KZr$_{2}$Te$_{3}$ [P$\bar{6}$m2]
functional: r2SCAN meta-GGA
crystallographic density D$_{x}$: 5.73 g/cm3
energy relative to the most stable decomposition products: 72 meV atom⁻¹
atomisation energy per atom: 4.24 eV per atom
N(E$_{F}$): 0.35 per eV per atom

ZrTaTe$_{6}$ [P$\bar{1}$]
functional: r2SCAN+rVV10
crystallographic density D$_{x}$: 7.60 g/cm3
energy relative to the most stable decomposition products: 23 meV atom⁻¹
atomisation energy per atom: 4.23 eV per atom
N(E$_{F}$): 0.24 per eV per atom

KMg$_{4}$As$_{3}$ [R$\bar{3}$m]
functional: r2SCAN+rVV10
crystallographic density D$_{x}$: 3.02 g/cm3
energy relative to the most stable decomposition products: 19 meV atom⁻¹
atomisation energy per atom: 2.96 eV per atom

Rb$_{2}$PdO$_{2}$ [Immm]
functional: DFT (PBEsol)
crystallographic density D$_{x}$: 5.88 g/cm3

Tl2SnCl4F2 [C2/m]
functional: r2SCAN+rVV10
crystallographic density D$_{x}$: 5.38 g/cm3
energy relative to the most stable decomposition products: 20 meV atom⁻¹
atomisation energy per atom: 3.37 eV per atom

Na$_{2}$CrH$_{2}$F$_{8}$ [C2/m]
functional: r2SCAN+U
crystallographic density D$_{x}$: 2.97 g/cm3
energy relative to the most stable decomposition products: -16 meV atom⁻¹

ScMoTcOs [F$\bar{4}$3m]
functional: r2SCAN meta-GGA
crystallographic density D$_{x}$: 11.48 g/cm3
atomisation energy per atom: 6.28 eV per atom
N(E$_{F}$): 0.232 per eV per atom

BrCl [P3$_{1}$21]
functional: r2SCAN+D4
crystallographic density D$_{x}$: 3.15 g/cm3
energy relative to the most stable decomposition products: 22 meV atom⁻¹

CsTh$_{2}$Te$_{6}$ [Amm2]
functional: r2SCAN+rVV10
crystallographic density D$_{x}$: 6.59 g/cm3
energy relative to the most stable decomposition products: -54 meV atom⁻¹
atomisation energy per atom: 4.47 eV per atom
N(E$_{F}$): 0.09 per eV per atom

K2HgO2 [I4/mmm]
functional: r2SCAN+rVV10
crystallographic density D$_{x}$: 5.00 g/cm3
energy relative to the most stable decomposition products: -220 meV atom⁻¹
atomisation energy per atom: 2.88 eV per atom

Cs$_{2}$BaO$_{2}$ [P$\bar{3}$m1]
functional: r2SCAN+rVV10
crystallographic density D$_{x}$: 5.34 g/cm3
energy relative to the most stable decomposition products: 7 meV atom⁻¹
atomisation energy per atom: 3.74 eV per atom

alpha-BaB$_{2}$O$_{4}$
functional: r2SCAN meta-GGA
crystallographic density D$_{x}$: 3.72 g/cm3
atomisation energy per atom: 6.58 eV per atom
experimental value: BaB2O4 (β, R3c): density 3.849 g/cm³